DFT results

| compound | space group | system | method | remark | work function [eV] |
|---|---|---|---|---|---|
| Sc₂Pt₅Zn (100) | Pbam | 8.3 Å film | r2SCAN+SOC | - | 3.99 |
| Ca₂Pd₆Sb (100) | C2/m | 14.2 Å film | HSE06 | - | 3.81 |
| TaSn₂S₄Se₂ | - | ultrathin sheet | HSE06 | - | 5.45 |
| Sc₂ZrAl₅ (100) | I4/mmm | 6.1 Å film | r2SCAN | - | 3.89 |
| TiPt2 | Immm | (010) surface, 9.4 Å film | r2SCAN | - | 4.53 |
| PtNi₃ (11-20) | R-3m | 6.5 Å film | r2SCAN | - | 4.65 |
| VRu | - | (110) film, about 13 Å thick | vdW-DF-cx | - | 4.80 |
| Hf₃RhPd₂Al₃ | - | (10-10) surface slab, about 12 Å thick (on the ordered crystal's own axes) | HISS | - | 4.01 |
| Sc3RuPt2 | P-3m1 | (10-10) surface, 3.9 Å film | GAM | - | 3.50 |
| MgY₃N | - | (10-10) surface slab, about 8 Å thick ({211} on the underlying cubic axes), with La for the outermost Y | r2SCAN | - | 2.54 |
| Nb8Rh | I4/mmm | (110) surface, 6.8 Å film | TM | - | 4.68 |
| Mn3Co | Fm-3m | (110) surface, 7.9 Å film | PBEsol | doubtful | 4.95 |